tetragonal Zn$_2$TeS (P$\bar{4}$m2) by WC → mixing energy relative to ZnTe and ZnS in the F$\bar{4}$3m structure 62.90 meV per atom